DFT results

Task: estimate the DD-r²SCAN result for Al on Hf's site next to Al on Hf's site in monoclinic HfO2 (P21/c) (net spin 0 μB at charge 0 and 1 μB at charge -1, in a metastable form at charge -1) (remark: a lower electronic state was found; one charge is never the lowest (negative U); from an extrapolated curve; such values missed their lab check).
Answer: lattice relaxation energy in charge state -1, starting from the relaxed structure of charge state 0 4.35 eV and HR factor, q = -1, starting at the q = 0 geometry 160

Q: What does r²SCAN give for interstitial Ni in alpha-Al2O3 (R-3c) (net spin 1 μB at charge -1 and 0 μB at charge -2) (remark: one charge is never the lowest (negative U); from an extrapolated curve; such values missed their lab check)?
A: The lattice relaxation energy in charge state -2, starting from the relaxed structure of charge state -1 is 1.89 eV.

Q: What does r²SCAN give for N_i in bixbyite In2O3 (total magnetic moment 1 μB for q = +2 and 2 μB for q = +1) (remark: from an extrapolated curve; such values missed their lab check)?
A: The lattice relaxation energy in charge state +2, starting from the relaxed structure of charge state +1 is 2.37 eV and the lattice relaxation energy in charge state +1, starting from the relaxed structure of charge state +2 is 3.29 eV.

Q: What does HISS give for Ge on Zn's site in ZnTe (F-43m) (net spin 0 μB at charge +2 and 1 μB at charge +1) (remark: such values missed their lab check)?
A: The lattice relaxation energy in charge state +2, starting from the relaxed structure of charge state +1 is 0.35 eV, the HR factor, q = +2, starting at the q = +1 geometry is 21, the effective harmonic phonon energy of the q = +2 potential energy curve in the +2/+1 configuration coordinate diagram is 16 meV, the lattice relaxation energy in charge state +1, starting from the relaxed structure of charge state +2 is 0.38 eV, the HR factor, q = +1, starting at the q = +2 geometry is 24 and the effective harmonic phonon energy of the q = +1 potential energy curve in the +2/+1 configuration coordinate diagram is 15 meV.

Task: estimate the HISS result for Ti_Al in aluminum arsenide AlAs (total magnetic moment 1 μB for q = 0 and 2 μB for q = -1) (remark: such values missed their lab check).
Answer: lattice relaxation energy in charge state 0, starting from the relaxed structure of charge state -1 0.17 eV, HR factor, q = 0, starting at the q = -1 geometry 6.1, effective harmonic phonon energy of the q = 0 potential energy curve in the 0/-1 configuration coordinate diagram 25 meV, lattice relaxation energy in charge state -1, starting from the relaxed structure of charge state 0 0.16 eV, HR factor, q = -1, starting at the q = 0 geometry 6.0 and effective harmonic phonon energy of the q = -1 potential energy curve in the 0/-1 configuration coordinate diagram 25 meV

Task: estimate the HISS result for a H_i-P_Si pair in α-quartz SiO2 (P3221) (total magnetic moment 0 μB for q = 0 and 1 μB for q = -1) (remark: one charge is never the lowest (negative U); such values missed their lab check).
Answer: lattice relaxation energy in charge state 0, starting from the relaxed structure of charge state -1 2.50 eV

Task: estimate the DD-r²SCAN result for a V_O-La_Zr pair in hafnium zirconium oxide HfZrO4 (Pc) (at an O site coordinated by 1 Hf and 2 Zr (mean distance 2.11 Å), magnetic moment 0 μB in charge state -1 and 1 μB in charge state -2) (remark: one charge is never the lowest (negative U); such values missed their lab check).
Answer: lattice relaxation energy in charge state -1, starting from the relaxed structure of charge state -2 0.91 eV, HR factor, q = -1, starting at the q = -2 geometry 24, effective harmonic phonon energy of the q = -1 potential energy curve in the -1/-2 configuration coordinate diagram 31 meV, lattice relaxation energy in charge state -2, starting from the relaxed structure of charge state -1 0.78 eV, HR factor, q = -2, starting at the q = -1 geometry 20 and effective harmonic phonon energy of the q = -2 potential energy curve in the -1/-2 configuration coordinate diagram 30 meV

Task: estimate the DD-r²SCAN result for a V_O-Al_Ga pair in β-Ga2O3 (mean bond lengths 2.00 Å to the 6 O neighbours of the Ga site and 1.87 Å to the 3 Ga neighbours of the O site, net magnetization 1 μB at charge +1 and 0 μB at charge 0, metastable configuration of charge +1) (remark: one charge is never the lowest (negative U); the pair isn't bound at some charges; such values missed their lab check).
Answer: lattice relaxation energy in charge state +1, starting from the relaxed structure of charge state 0 1.38 eV, HR factor, q = +1, starting at the q = 0 geometry 45, effective harmonic phonon energy of the q = +1 potential energy curve in the +1/0 configuration coordinate diagram 26 meV, lattice relaxation energy in charge state 0, starting from the relaxed structure of charge state +1 1.52 eV, HR factor, q = 0, starting at the q = +1 geometry 41 and effective harmonic phonon energy of the q = 0 potential energy curve in the +1/0 configuration coordinate diagram 32 meV

Task: estimate the DD-r²SCAN result for Re_C in C (Fd-3m) (total magnetic moment 2 μB for q = +1 and 1 μB for q = 0) (remark: such values missed their lab check).
Answer: lattice relaxation energy in charge state +1, starting from the relaxed structure of charge state 0 0.04 eV, HR factor, q = +1, starting at the q = 0 geometry 0.40, effective harmonic phonon energy of the q = +1 potential energy curve in the +1/0 configuration coordinate diagram 93 meV, lattice relaxation energy in charge state 0, starting from the relaxed structure of charge state +1 0.04 eV, HR factor, q = 0, starting at the q = +1 geometry 0.40 and effective harmonic phonon energy of the q = 0 potential energy curve in the +1/0 configuration coordinate diagram 94 meV

Task: estimate the r²SCAN result for an In_Si-In_Si pair in Si (total magnetic moment 0 μB for q = 0 and 1 μB for q = -1) (remark: such values missed their lab check).
Answer: lattice relaxation energy in charge state 0, starting from the relaxed structure of charge state -1 0.13 eV, HR factor, q = 0, starting at the q = -1 geometry 7.4, effective harmonic phonon energy of the q = 0 potential energy curve in the 0/-1 configuration coordinate diagram 18 meV, lattice relaxation energy in charge state -1, starting from the relaxed structure of charge state 0 0.15 eV, HR factor, q = -1, starting at the q = 0 geometry 7.3 and effective harmonic phonon energy of the q = -1 potential energy curve in the 0/-1 configuration coordinate diagram 21 meV

Q: What does HISS give for Mn_Mg in magnesium oxide MgO (total magnetic moment 3 μB for q = +2 and 4 μB for q = +1) (remark: such values missed their lab check)?
A: The lattice relaxation energy in charge state +2, starting from the relaxed structure of charge state +1 is 1.61 eV, the HR factor, q = +2, starting at the q = +1 geometry is 23, the effective harmonic phonon energy of the q = +2 potential energy curve in the +2/+1 configuration coordinate diagram is 65 meV, the lattice relaxation energy in charge state +1, starting from the relaxed structure of charge state +2 is 1.83 eV, the HR factor, q = +1, starting at the q = +2 geometry is 27 and the effective harmonic phonon energy of the q = +1 potential energy curve in the +2/+1 configuration coordinate diagram is 63 meV.

Task: estimate the DD-r²SCAN result for Cu on B's site in BN (F-43m) (net spin 1 μB at charge -1 and 0 μB at charge -2) (remark: such values missed their lab check).
Answer: lattice relaxation energy in charge state -1, starting from the relaxed structure of charge state -2 0.45 eV, HR factor, q = -1, starting at the q = -2 geometry 3.6, effective harmonic phonon energy of the q = -1 potential energy curve in the -1/-2 configuration coordinate diagram 112 meV, lattice relaxation energy in charge state -2, starting from the relaxed structure of charge state -1 0.45 eV, HR factor, q = -2, starting at the q = -1 geometry 3.6 and effective harmonic phonon energy of the q = -2 potential energy curve in the -1/-2 configuration coordinate diagram 112 meV

Task: estimate the DD-r²SCAN result for N_O in anatase TiO2 (spin state with total moment 2 μB for defect charge +3 and 1 μB for defect charge +2, metastable form of the defect at charge +3) (remark: one charge is never the lowest (negative U); such values missed their lab check).
Answer: lattice relaxation energy in charge state +3, starting from the relaxed structure of charge state +2 1.53 eV and lattice relaxation energy in charge state +2, starting from the relaxed structure of charge state +3 1.65 eV

Q: What does HISS give for a V_As-Se_As pair in gallium arsenide GaAs (total magnetic moment 0 μB for q = 0 and 1 μB for q = -1) (remark: one charge is never the lowest (negative U); the same atoms are lower as another defect; it has rearranged away from the named sites; such values missed their lab check)?
A: The lattice relaxation energy in charge state 0, starting from the relaxed structure of charge state -1 is 0.61 eV and the lattice relaxation energy in charge state -1, starting from the relaxed structure of charge state 0 is 0.94 eV.

Q: What does HISS give for a V_N-O_N pair in beta-Si3N4 (P63/m) (3-fold Si-coordinated N site (mean distance 1.73 Å) and 3-fold Si-coordinated N site (mean distance 1.74 Å), total magnetic moment 0 μB for q = +2 and 1 μB for q = +1, metastable configuration for q = +1) (remark: one charge is never the lowest (negative U); the pair isn't bound at some charges; such values missed their lab check)?
A: The lattice relaxation energy in charge state +2, starting from the relaxed structure of charge state +1 is 1.00 eV, the HR factor, q = +2, starting at the q = +1 geometry is 20, the effective harmonic phonon energy of the q = +2 potential energy curve in the +2/+1 configuration coordinate diagram is 44 meV, the lattice relaxation energy in charge state +1, starting from the relaxed structure of charge state +2 is 0.99 eV, the HR factor, q = +1, starting at the q = +2 geometry is 20 and the effective harmonic phonon energy of the q = +1 potential energy curve in the +2/+1 configuration coordinate diagram is 42 meV.

Q: What does r²SCAN give for a N_i-N_C pair in 4H-SiC (C(h) site, total magnetization 1 μ_B (q = +1) and 0 μ_B (q = 0), metastable structure at q = +1) (remark: one charge would lose its carrier to a band; from an extrapolated curve; such values missed their lab check)?
A: The lattice relaxation energy in charge state +1, starting from the relaxed structure of charge state 0 is 0.39 eV and the HR factor, q = +1, starting at the q = 0 geometry is 5.9.

Q: What does r²SCAN give for a F_N-As_N pair in gallium nitride GaN (spin state with total moment 0 μB for defect charge +2 and 1 μB for defect charge +1, metastable form of the defect at charge +2) (remark: one charge is never the lowest (negative U); from an extrapolated curve; such values missed their lab check)?
A: The lattice relaxation energy in charge state +1, starting from the relaxed structure of charge state +2 is 1.16 eV and the HR factor, q = +1, starting at the q = +2 geometry is 42.

Q: What does HSE give for Cu_La in hexagonal La2O3 (P-3m1) (total magnetic moment 0 μB for q = 0 and 1 μB for q = -1) (remark: it has rearranged away from the named sites; such values missed their lab check)?
A: The lattice relaxation energy in charge state 0, starting from the relaxed structure of charge state -1 is 1.22 eV, the HR factor, q = 0, starting at the q = -1 geometry is 28, the effective harmonic phonon energy of the q = 0 potential energy curve in the 0/-1 configuration coordinate diagram is 39 meV, the lattice relaxation energy in charge state -1, starting from the relaxed structure of charge state 0 is 1.28 eV, the HR factor, q = -1, starting at the q = 0 geometry is 34 and the effective harmonic phonon energy of the q = -1 potential energy curve in the 0/-1 configuration coordinate diagram is 33 meV.

Q: What does r²SCAN give for Ge_Cd in cadmium telluride CdTe (total magnetic moment 1 μB for q = +1 and 0 μB for q = 0) (remark: such values missed their lab check)?
A: The lattice relaxation energy in charge state +1, starting from the relaxed structure of charge state 0 is 0.24 eV, the HR factor, q = +1, starting at the q = 0 geometry is 19, the effective harmonic phonon energy of the q = +1 potential energy curve in the +1/0 configuration coordinate diagram is 12 meV, the lattice relaxation energy in charge state 0, starting from the relaxed structure of charge state +1 is 0.26 eV, the HR factor, q = 0, starting at the q = +1 geometry is 21 and the effective harmonic phonon energy of the q = 0 potential energy curve in the +1/0 configuration coordinate diagram is 12 meV.

Task: estimate the r²SCAN result for Sn_Zr in m-ZrO2 (total magnetic moment 0 μB for q = 0 and 1 μB for q = -1) (remark: one charge is never the lowest (negative U); such values missed their lab check).
Answer: lattice relaxation energy in charge state 0, starting from the relaxed structure of charge state -1 1.05 eV, HR factor, q = 0, starting at the q = -1 geometry 18, effective harmonic phonon energy of the q = 0 potential energy curve in the 0/-1 configuration coordinate diagram 52 meV and effective harmonic phonon energy of the q = -1 potential energy curve in the 0/-1 configuration coordinate diagram 38 meV

Task: estimate the HISS result for Re_Zn in zinc oxide ZnO (total magnetic moment 2 μB for q = +3 and 3 μB for q = +2) (remark: from an extrapolated curve; such values missed their lab check).
Answer: lattice relaxation energy in charge state +2, starting from the relaxed structure of charge state +3 1.45 eV and HR factor, q = +2, starting at the q = +3 geometry 45

Task: estimate the HSE result for W_i in Ge4Se3S (P-1) (atomically ordered alloy) (remark: a lower state may be missing; a charge may not be stable; unreliable, as a larger cell changes the relaxation energy greatly; this method missed its lab check on levels).
Answer: Franck–Condon shift for electron capture at charge +1 0.24 eV and average phonon energy ⟨ħω⟩ for electron trapping at a defect of charge +1 30 meV

Q: What does HSE give for Zn_Hf in zircon-type HfSiO4 (spin state with total moment 0 μB for defect charge 0 and 1 μB for defect charge -1, metastable form of the defect at charge -1) (remark: a lower electronic state was found; one charge is never the lowest (negative U); such values missed their lab check)?
A: The lattice relaxation energy in charge state 0, starting from the relaxed structure of charge state -1 is 2.25 eV and the lattice relaxation energy in charge state -1, starting from the relaxed structure of charge state 0 is 4.74 eV.

Task: estimate the DD-r²SCAN result for As_Ga in gallium phosphide GaP (total magnetic moment 1 μB for q = +1 and 0 μB for q = 0) (remark: such values missed their lab check).
Answer: lattice relaxation energy in charge state +1, starting from the relaxed structure of charge state 0 0.17 eV, HR factor, q = +1, starting at the q = 0 geometry 6.0, effective harmonic phonon energy of the q = +1 potential energy curve in the +1/0 configuration coordinate diagram 27 meV, lattice relaxation energy in charge state 0, starting from the relaxed structure of charge state +1 0.18 eV, HR factor, q = 0, starting at the q = +1 geometry 6.2 and effective harmonic phonon energy of the q = 0 potential energy curve in the +1/0 configuration coordinate diagram 27 meV

Task: estimate the r²SCAN result for Ni_Y in C-type Y2O3 (Y sublattice position coordinated by 6 O atoms, mean separation 2.28 Å, total spin magnetization 1 μB (charge state 0), 2 μB (charge state -1)) (remark: such values missed their lab check).
Answer: lattice relaxation energy in charge state 0, starting from the relaxed structure of charge state -1 1.00 eV, HR factor, q = 0, starting at the q = -1 geometry 23, effective harmonic phonon energy of the q = 0 potential energy curve in the 0/-1 configuration coordinate diagram 38 meV, lattice relaxation energy in charge state -1, starting from the relaxed structure of charge state 0 1.27 eV, HR factor, q = -1, starting at the q = 0 geometry 33 and effective harmonic phonon energy of the q = -1 potential energy curve in the 0/-1 configuration coordinate diagram 34 meV

Task: estimate the r²SCAN result for Co on Ge's site in rutile GeO2 (P42/mnm) (net spin 0 μB at charge -1 and 1 μB at charge -2, in a metastable form at charge -2) (remark: a lower electronic state was found; one charge would lose its carrier to a band; such values missed their lab check).
Answer: lattice relaxation energy in charge state -1, starting from the relaxed structure of charge state -2 0.97 eV, HR factor, q = -1, starting at the q = -2 geometry 14, effective harmonic phonon energy of the q = -1 potential energy curve in the -1/-2 configuration coordinate diagram 65 meV, effective harmonic phonon energy of the q = -2 potential energy curve in the -1/-2 configuration coordinate diagram 60 meV and FWHM at 0 K of the luminescence from hole capture by a centre of charge -2 0.62 eV

Q: What does HISS give for C_O in rutile SnO2 (P42/mnm) (spin state with total moment 0 μB for defect charge +4 and 1 μB for defect charge +3, metastable form of the defect at charge +3) (remark: it has rearranged away from the named sites; one charge is never the lowest (negative U); the same atoms are lower as another defect; an unsure charge correction; from an extrapolated curve; such values missed their lab check)?
A: The lattice relaxation energy in charge state +3, starting from the relaxed structure of charge state +4 is 0.96 eV and the HR factor, q = +3, starting at the q = +4 geometry is 30.

Q: What does r²SCAN give for Bi on Si's site in Si2N2O (Cmc21) (net spin 0 μB at charge +1 and 1 μB at charge 0) (remark: such values missed their lab check)?
A: The lattice relaxation energy in charge state +1, starting from the relaxed structure of charge state 0 is 0.95 eV, the HR factor, q = +1, starting at the q = 0 geometry is 35, the effective harmonic phonon energy of the q = +1 potential energy curve in the +1/0 configuration coordinate diagram is 22 meV, the lattice relaxation energy in charge state 0, starting from the relaxed structure of charge state +1 is 1.06 eV, the HR factor, q = 0, starting at the q = +1 geometry is 36 and the effective harmonic phonon energy of the q = 0 potential energy curve in the +1/0 configuration coordinate diagram is 24 meV.

Task: estimate the HSE result for Al_Sc in bixbyite Sc2O3 (6-coordinate Sc site, mean Sc–O bond length 2.12 Å, spin-only moments 1 μB (charge +1) and 0 μB (charge 0), charge +1 in a higher-lying local minimum) (remark: from an extrapolated curve; such values missed their lab check).
Answer: lattice relaxation energy in charge state +1, starting from the relaxed structure of charge state 0 1.09 eV and HR factor, q = +1, starting at the q = 0 geometry 23

Q: What does DD-r²SCAN give for a V_Si-B_Si pair in zinc-blende SiGe (ordered alloy, total magnetic moment 2 μB for q = -1 and 1 μB for q = -2) (remark: the spin is unsure; the pair isn't bound at some charges; such values missed their lab check)?
A: The lattice relaxation energy in charge state -1, starting from the relaxed structure of charge state -2 is 0.13 eV, the HR factor, q = -1, starting at the q = -2 geometry is 9.5, the effective harmonic phonon energy of the q = -1 potential energy curve in the -1/-2 configuration coordinate diagram is 14 meV, the lattice relaxation energy in charge state -2, starting from the relaxed structure of charge state -1 is 0.14 eV, the HR factor, q = -2, starting at the q = -1 geometry is 9.6 and the effective harmonic phonon energy of the q = -2 potential energy curve in the -1/-2 configuration coordinate diagram is 15 meV.